Relaxed structures from a DFT study of Co(CO)4 adsorbed on Co/Si-terminated CoSi(100) precovered with 12.8 H per nm²

They can include metastable forms and reference structures, such as a clean host or a free molecule. Learned potentials proposed many of the starting structures, and made any amorphous part.

A slab (C4Co49H15O4Si48), relaxed in rev-vdW-DF2 with the first 48 atoms held:
120
Lattice="12.4992 0 0 -3.1248 9.3744 0 0 0 25" pbc="T T F"
Co 0 2.219 6
Co 6.25 2.219 6
Co 3.125 5.344 6
Co 9.374 5.344 6
Co 0 8.469 6
Co 6.25 8.469 6
Si 0.983 0 6.055
Si 7.232 0 6.055
Si 4.107 3.125 6.055
Si 10.357 3.125 6.055
Si 0.983 6.25 6.055
Si 7.232 6.25 6.055
Si 4.687 0.58 6.874
Si 10.937 0.58 6.874
Co 2.468 1.562 6.929
Co 8.718 1.562 6.929
Si 1.562 3.704 6.874
Si 7.812 3.704 6.874
Co -0.657 4.687 6.929
Co 5.593 4.687 6.929
Si -1.562 6.829 6.874
Si 4.687 6.829 6.874
Co 2.468 7.812 6.929
Co 8.718 7.812 6.929
Co 4.687 2.468 8.21
Co 10.937 2.468 8.21
Co 1.562 5.593 8.21
Co 7.812 5.593 8.21
Co -1.562 8.718 8.21
Co 4.687 8.718 8.21
Si 0.58 1.562 8.264
Si 6.829 1.562 8.264
Si 3.704 4.687 8.264
Si 9.954 4.687 8.264
Si 0.58 7.812 8.264
Si 6.829 7.812 8.264
Co 5.344 0 9.139
Co 11.594 0 9.139
Si 3.125 0.983 9.084
Si 9.374 0.983 9.084
Co 2.219 3.125 9.139
Co 8.469 3.125 9.139
Si 0 4.107 9.084
Si 6.25 4.107 9.084
Co -0.906 6.25 9.139
Co 5.344 6.25 9.139
Si 3.125 7.232 9.084
Si 9.374 7.232 9.084
Co 0.008 2.223 10.437
Co 6.242 2.214 10.421
Co 3.119 5.346 10.43
Co 9.361 5.325 10.428
Co -0.007 8.457 10.41
Co 6.248 8.461 10.418
Si 0.986 0.009 10.48
Si 7.235 0.014 10.486
Si 4.107 3.128 10.488
Si 10.367 3.132 10.485
Si 7.226 6.231 10.476
Si 0.985 6.268 10.489
Si 4.688 0.541 11.278
Si 10.948 0.549 11.29
Si 1.575 3.716 11.294
Si 7.799 3.669 11.295
Si -1.566 6.817 11.27
Si 4.693 6.815 11.299
Co 8.725 7.785 11.328
Co 2.5 1.528 11.36
Co 8.758 1.55 11.361
Co -0.628 4.696 11.365
Co 5.606 4.669 11.385
Co 2.486 7.801 11.353
Co 4.691 2.392 12.626
Co 10.99 2.427 12.631
Co 7.8 5.531 12.644
Co -1.588 8.695 12.585
Co 4.756 8.734 12.633
Si 9.956 4.607 12.745
Co 1.61 5.659 12.669
Si 6.835 7.744 12.674
Si 6.827 1.549 12.751
Si 0.635 1.567 12.763
Si 3.74 4.657 12.774
Si 0.53 7.837 12.802
Co 2.17 3.125 13.379
Si 9.459 0.93 13.544
Co 8.45 3.047 13.482
Si 0.082 4.082 13.515
Co -1 6.198 13.493
Co 5.327 6.214 13.523
Si 9.402 7.077 13.473
Si 3.216 7.197 13.495
Co 8.45 9.226 13.51
Co 2.23 9.291 13.462
Si 3.209 0.872 13.617
Si 6.278 4.027 13.683
H 0.697 0.109 13.89
H 4.953 2.735 14.068
H 11.385 2.926 14.085
H 8.131 6.008 14.089
H 1.962 6.076 14.134
H 5.149 9.208 14.109
H -0.744 5.13 14.644
H 8.642 8.099 14.633
H 10.794 0.415 14.714
H 8.642 2.002 14.658
H 8.692 3.836 14.709
H 2.484 8.292 14.651
H 5.225 0.571 14.78
H -1.053 6.98 14.755
H 2.743 0.836 15.043
C 5.758 6.708 15.263
C 3.609 3.897 15.551
O 2.595 3.334 15.718
Co 5.109 4.868 15.713
O 6.202 7.584 15.918
C 6.459 4.029 16.492
O 7.251 3.47 17.119
C 4.43 5.682 17.142
O 4.009 6.164 18.096

A slab (C4Co49H15O4Si48), relaxed in rev-vdW-DF2 with the first 48 atoms held:
120
Lattice="12.4992 0 0 -3.1248 9.3744 0 0 0 25" pbc="T T F"
Co 0 2.219 6
Co 6.25 2.219 6
Co 3.125 5.344 6
Co 9.374 5.344 6
Co 0 8.469 6
Co 6.25 8.469 6
Si 0.983 0 6.055
Si 7.232 0 6.055
Si 4.107 3.125 6.055
Si 10.357 3.125 6.055
Si 0.983 6.25 6.055
Si 7.232 6.25 6.055
Si 4.687 0.58 6.874
Si 10.937 0.58 6.874
Co 2.468 1.562 6.929
Co 8.718 1.562 6.929
Si 1.562 3.704 6.874
Si 7.812 3.704 6.874
Co -0.657 4.687 6.929
Co 5.593 4.687 6.929
Si -1.562 6.829 6.874
Si 4.687 6.829 6.874
Co 2.468 7.812 6.929
Co 8.718 7.812 6.929
Co 4.687 2.468 8.21
Co 10.937 2.468 8.21
Co 1.562 5.593 8.21
Co 7.812 5.593 8.21
Co -1.562 8.718 8.21
Co 4.687 8.718 8.21
Si 0.58 1.562 8.264
Si 6.829 1.562 8.264
Si 3.704 4.687 8.264
Si 9.954 4.687 8.264
Si 0.58 7.812 8.264
Si 6.829 7.812 8.264
Co 5.344 0 9.139
Co 11.594 0 9.139
Si 3.125 0.983 9.084
Si 9.374 0.983 9.084
Co 2.219 3.125 9.139
Co 8.469 3.125 9.139
Si 0 4.107 9.084
Si 6.25 4.107 9.084
Co -0.906 6.25 9.139
Co 5.344 6.25 9.139
Si 3.125 7.232 9.084
Si 9.374 7.232 9.084
Co 0.002 2.204 10.428
Co 6.243 2.204 10.432
Co 3.118 5.335 10.424
Co 9.362 5.336 10.42
Co 0.007 8.465 10.422
Co 6.249 8.466 10.429
Si 0.985 0.003 10.487
Si 4.099 3.1 10.495
Si 10.367 3.131 10.485
Si 0.978 6.245 10.489
Si 7.232 6.253 10.485
Si 4.113 9.372 10.479
Si 4.703 0.552 11.278
Si 10.946 0.603 11.281
Si 1.548 3.697 11.297
Si 7.819 3.716 11.273
Co -0.63 4.658 11.33
Si -1.569 6.821 11.266
Si 4.689 6.808 11.281
Co 2.483 1.545 11.399
Co 8.736 1.584 11.365
Co 5.606 4.664 11.357
Co 2.483 7.79 11.384
Co 8.7 7.829 11.371
Co -1.547 8.718 12.607
Co 4.723 8.707 12.618
Si 0.571 1.629 12.741
Si 6.82 1.575 12.697
Co 4.676 2.405 12.678
Co 10.967 2.514 12.673
Si 3.705 4.644 12.679
Si 9.935 4.715 12.714
Co 1.588 5.565 12.669
Co 7.794 5.594 12.652
Si 0.545 7.751 12.748
Si 6.819 7.825 12.733
Co -0.992 6.173 13.432
Si 3.263 0.709 13.538
Si 9.44 0.873 13.479
Si 6.306 3.949 13.489
Co 5.306 6.118 13.539
Si 3.2 7.116 13.527
Si 9.444 7.136 13.499
Co 2.304 9.283 13.53
Co 2.18 3.072 13.569
Co 8.456 3.051 13.557
Co 8.453 9.335 13.556
Si 0.049 4.12 13.698
H 0.726 0.027 13.859
H 7.072 0 13.919
H 10.12 3.157 13.935
H 6.949 6.363 13.933
H 3.852 3.047 13.952
H 1.992 6.043 14.116
H 8.608 1.824 14.638
H 5.519 4.902 14.643
H 8.558 8.178 14.644
H -0.912 5.267 14.721
H 4.591 6.748 14.745
H 2.407 8.142 14.658
H 5.231 0.627 14.807
H 8.239 3.803 14.827
H 11.437 0.642 14.863
C 2.09 2.059 15.073
O 2.656 0.924 15.249
Co 1.189 3.363 15.972
C -0.495 2.86 16.32
C 1.287 5.119 16.345
O 10.956 2.579 16.708
O 1.397 6.222 16.657
C 2.075 2.869 17.418
O 2.632 2.526 18.364

A slab (C4Co49H15O4Si48), relaxed in rev-vdW-DF2 with the first 48 atoms held:
120
Lattice="12.4992 0 0 -3.1248 9.3744 0 0 0 25" pbc="T T F"
Co 0 2.219 6
Co 6.25 2.219 6
Co 3.125 5.344 6
Co 9.374 5.344 6
Co 0 8.469 6
Co 6.25 8.469 6
Si 0.983 0 6.055
Si 7.232 0 6.055
Si 4.107 3.125 6.055
Si 10.357 3.125 6.055
Si 0.983 6.25 6.055
Si 7.232 6.25 6.055
Si 4.687 0.58 6.874
Si 10.937 0.58 6.874
Co 2.468 1.562 6.929
Co 8.718 1.562 6.929
Si 1.562 3.704 6.874
Si 7.812 3.704 6.874
Co -0.657 4.687 6.929
Co 5.593 4.687 6.929
Si -1.562 6.829 6.874
Si 4.687 6.829 6.874
Co 2.468 7.812 6.929
Co 8.718 7.812 6.929
Co 4.687 2.468 8.21
Co 10.937 2.468 8.21
Co 1.562 5.593 8.21
Co 7.812 5.593 8.21
Co -1.562 8.718 8.21
Co 4.687 8.718 8.21
Si 0.58 1.562 8.264
Si 6.829 1.562 8.264
Si 3.704 4.687 8.264
Si 9.954 4.687 8.264
Si 0.58 7.812 8.264
Si 6.829 7.812 8.264
Co 5.344 0 9.139
Co 11.594 0 9.139
Si 3.125 0.983 9.084
Si 9.374 0.983 9.084
Co 2.219 3.125 9.139
Co 8.469 3.125 9.139
Si 0 4.107 9.084
Si 6.25 4.107 9.084
Co -0.906 6.25 9.139
Co 5.344 6.25 9.139
Si 3.125 7.232 9.084
Si 9.374 7.232 9.084
Co 0.008 2.221 10.436
Co 6.241 2.215 10.422
Co 3.116 5.348 10.432
Co 9.364 5.324 10.426
Co -0.008 8.456 10.411
Co 6.246 8.46 10.418
Si 0.987 0.007 10.479
Si 7.234 0.014 10.485
Si 4.107 3.13 10.489
Si 10.367 3.13 10.48
Si 7.227 6.23 10.48
Si 0.983 6.268 10.488
Si 4.687 0.543 11.28
Si 10.947 0.548 11.287
Si 1.574 3.718 11.291
Si 7.798 3.673 11.296
Si -1.567 6.812 11.275
Si 4.691 6.815 11.3
Co 8.725 7.787 11.329
Co 2.502 1.527 11.357
Co 8.757 1.551 11.36
Co -0.623 4.689 11.359
Co 5.609 4.671 11.387
Co 2.482 7.801 11.357
Co 4.69 2.398 12.628
Co 10.989 2.423 12.628
Co -1.588 8.696 12.588
Co 4.752 8.736 12.631
Si 6.824 1.551 12.748
Si 9.957 4.594 12.73
Co 7.811 5.535 12.654
Co 1.595 5.665 12.675
Si 6.829 7.745 12.672
Si 0.635 1.565 12.757
Si 3.735 4.663 12.77
Si 0.525 7.838 12.803
Co 2.168 3.126 13.37
Si 9.455 0.928 13.542
Co 8.449 3.045 13.481
Si 0.081 4.067 13.518
Co -1.035 6.168 13.5
Co 5.324 6.217 13.526
Si 9.394 7.095 13.477
Si 3.212 7.197 13.5
Co 8.447 9.231 13.509
Co 2.229 9.298 13.464
Si 3.21 0.877 13.62
Si 6.28 4.032 13.688
H 0.7 0.101 13.89
H 4.956 2.747 14.069
H 11.375 2.913 14.085
H 8.176 6.018 14.104
H 1.95 6.08 14.141
H 5.138 9.206 14.107
H 8.627 8.112 14.636
H 10.797 0.425 14.713
H 8.644 1.997 14.657
H 8.698 3.836 14.705
H -0.682 5.099 14.65
H -1.679 6.788 14.727
H 2.485 8.291 14.65
H 5.211 0.58 14.779
H 2.741 0.848 15.045
C 5.768 6.719 15.261
C 3.638 3.907 15.585
O 2.622 3.347 15.739
Co 5.137 4.879 15.73
O 6.211 7.601 15.909
C 6.505 4.058 16.498
O 7.309 3.513 17.122
C 4.473 5.695 17.164
O 4.065 6.179 18.123

A slab (C4Co49H15O4Si48), relaxed in rev-vdW-DF2 with the first 48 atoms held:
120
Lattice="12.4992 0 0 -3.1248 9.3744 0 0 0 25" pbc="T T F"
Co 0 2.219 6
Co 6.25 2.219 6
Co 3.125 5.344 6
Co 9.374 5.344 6
Co 0 8.469 6
Co 6.25 8.469 6
Si 0.983 0 6.055
Si 7.232 0 6.055
Si 4.107 3.125 6.055
Si 10.357 3.125 6.055
Si 0.983 6.25 6.055
Si 7.232 6.25 6.055
Si 4.687 0.58 6.874
Si 10.937 0.58 6.874
Co 2.468 1.562 6.929
Co 8.718 1.562 6.929
Si 1.562 3.704 6.874
Si 7.812 3.704 6.874
Co -0.657 4.687 6.929
Co 5.593 4.687 6.929
Si -1.562 6.829 6.874
Si 4.687 6.829 6.874
Co 2.468 7.812 6.929
Co 8.718 7.812 6.929
Co 4.687 2.468 8.21
Co 10.937 2.468 8.21
Co 1.562 5.593 8.21
Co 7.812 5.593 8.21
Co -1.562 8.718 8.21
Co 4.687 8.718 8.21
Si 0.58 1.562 8.264
Si 6.829 1.562 8.264
Si 3.704 4.687 8.264
Si 9.954 4.687 8.264
Si 0.58 7.812 8.264
Si 6.829 7.812 8.264
Co 5.344 0 9.139
Co 11.594 0 9.139
Si 3.125 0.983 9.084
Si 9.374 0.983 9.084
Co 2.219 3.125 9.139
Co 8.469 3.125 9.139
Si 0 4.107 9.084
Si 6.25 4.107 9.084
Co -0.906 6.25 9.139
Co 5.344 6.25 9.139
Si 3.125 7.232 9.084
Si 9.374 7.232 9.084
Co -0.003 2.217 10.43
Co 6.251 2.203 10.423
Co 3.126 5.336 10.425
Co 9.38 5.335 10.418
Co 0.014 8.466 10.429
Co 6.245 8.471 10.434
Si 0.986 0.004 10.463
Si 7.237 0.008 10.504
Si 4.109 3.121 10.464
Si 10.365 3.133 10.501
Si 0.992 6.261 10.497
Si 7.234 6.254 10.463
Si 4.703 0.555 11.309
Si 10.932 0.565 11.308
Co 2.475 1.555 11.325
Si 1.557 3.689 11.3
Si 7.817 3.691 11.277
Co 5.602 4.673 11.316
Si -1.554 6.82 11.276
Si 4.682 6.815 11.301
Co 8.724 7.803 11.322
Co 8.742 1.564 11.39
Co -0.631 4.69 11.382
Co 2.499 7.802 11.371
Co 4.676 2.47 12.58
Co 7.809 5.595 12.57
Co -1.57 8.72 12.568
Co 11.017 2.468 12.668
Co 1.642 5.584 12.654
Co 4.747 8.717 12.673
Si 0.6 1.463 12.757
Si 6.785 1.548 12.777
Si 3.727 4.588 12.753
Si 9.92 4.678 12.774
Si 6.847 7.716 12.757
Si 0.556 7.819 12.8
Si 3.17 0.905 13.47
Si 9.446 0.96 13.55
Co 2.151 3.005 13.534
Co 8.418 3.097 13.504
Si 6.305 4.011 13.458
Si 0.062 4.085 13.547
Co 5.297 6.116 13.513
Co -0.951 6.218 13.493
Si 9.433 7.138 13.464
Si 3.205 7.172 13.542
Co 8.411 9.243 13.529
Co 2.153 9.351 13.584
H 11.368 2.94 14.139
H 1.993 6.021 14.123
H 5.14 9.188 14.126
H 2.414 8.092 14.64
H 10.649 0.331 14.717
H 2.534 1.967 14.685
H 8.693 2.012 14.671
H 1.279 3.481 14.723
H 8.484 3.931 14.73
H -0.678 5.149 14.67
H 5.747 5.105 14.665
H 4.447 6.57 14.719
H -0.912 7.055 14.713
H 8.841 8.2 14.679
H 5.261 0.683 15.16
O 4.651 3.625 16.48
C 4.93 2.51 16.566
O 4.943 9.148 16.643
C 6.988 0.177 16.678
Co 5.315 0.789 16.844
O -0.119 8.335 16.808
C 0.796 9.034 16.79
C 5.376 0.915 18.624
O 5.414 0.996 19.77

A slab (Co48H15Si48), relaxed in rev-vdW-DF2 with the first 48 atoms held:
111
Lattice="12.4992 0 0 -3.1248 9.3744 0 0 0 25" pbc="T T F"
Co 0 2.219 6
Co 6.25 2.219 6
Co 3.125 5.344 6
Co 9.374 5.344 6
Co 0 8.469 6
Co 6.25 8.469 6
Si 0.983 0 6.055
Si 7.232 0 6.055
Si 4.107 3.125 6.055
Si 10.357 3.125 6.055
Si 0.983 6.25 6.055
Si 7.232 6.25 6.055
Si 4.687 0.58 6.874
Si 10.937 0.58 6.874
Co 2.468 1.562 6.929
Co 8.718 1.562 6.929
Si 1.562 3.704 6.874
Si 7.812 3.704 6.874
Co -0.657 4.687 6.929
Co 5.593 4.687 6.929
Si -1.562 6.829 6.874
Si 4.687 6.829 6.874
Co 2.468 7.812 6.929
Co 8.718 7.812 6.929
Co 4.687 2.468 8.21
Co 10.937 2.468 8.21
Co 1.562 5.593 8.21
Co 7.812 5.593 8.21
Co -1.562 8.718 8.21
Co 4.687 8.718 8.21
Si 0.58 1.562 8.264
Si 6.829 1.562 8.264
Si 3.704 4.687 8.264
Si 9.954 4.687 8.264
Si 0.58 7.812 8.264
Si 6.829 7.812 8.264
Co 5.344 0 9.139
Co 11.594 0 9.139
Si 3.125 0.983 9.084
Si 9.374 0.983 9.084
Co 2.219 3.125 9.139
Co 8.469 3.125 9.139
Si 0 4.107 9.084
Si 6.25 4.107 9.084
Co -0.906 6.25 9.139
Co 5.344 6.25 9.139
Si 3.125 7.232 9.084
Si 9.374 7.232 9.084
Co 0.006 2.207 10.432
Co 6.246 2.207 10.431
Co 3.119 5.344 10.424
Co 9.369 5.341 10.423
Co -0.004 8.444 10.423
Co 6.245 8.466 10.43
Si 4.107 3.107 10.483
Si 10.367 3.133 10.483
Si 0.978 6.249 10.502
Si 7.234 6.257 10.485
Si -2.149 9.363 10.491
Si 4.105 9.372 10.484
Si 4.678 0.556 11.296
Si 10.946 0.592 11.282
Co 2.488 1.518 11.299
Si 1.572 3.69 11.288
Si 7.824 3.717 11.271
Co -0.615 4.653 11.344
Co 5.61 4.676 11.349
Si -1.56 6.823 11.291
Si 4.687 6.821 11.283
Co 8.721 1.579 11.361
Co 2.475 7.802 11.395
Co 8.705 7.822 11.379
Co 10.952 2.481 12.634
Co 7.8 5.594 12.645
Co -1.56 8.744 12.648
Co 4.708 8.713 12.631
Si 6.821 1.576 12.707
Co 4.709 2.45 12.659
Si 3.717 4.665 12.672
Si 9.942 4.716 12.715
Co 1.619 5.584 12.684
Si 6.815 7.831 12.736
Si 0.584 1.629 12.789
Si 0.536 7.796 12.773
Co 2.259 3.038 13.41
Co -0.972 6.177 13.43
Si 3.167 0.874 13.458
Si 9.434 0.87 13.475
Si 6.324 3.969 13.482
Co 5.315 6.134 13.539
Si 3.182 7.13 13.545
Si 9.449 7.128 13.516
Co 8.467 3.054 13.561
Si 0.099 4.068 13.559
Co 2.25 9.312 13.551
Co 8.444 9.331 13.563
H 7.037 0.017 13.918
H 0.69 0.063 13.925
H 10.119 3.175 13.906
H 6.955 6.375 13.928
H 3.847 3.078 13.958
H 1.979 6.023 14.165
H 8.613 1.83 14.637
H 5.531 4.914 14.637
H 8.54 8.169 14.645
H -0.695 5.046 14.671
H 4.567 6.758 14.737
H 2.378 8.16 14.671
H 5.155 0.663 14.827
H 8.247 3.805 14.83
H 11.369 0.671 14.852
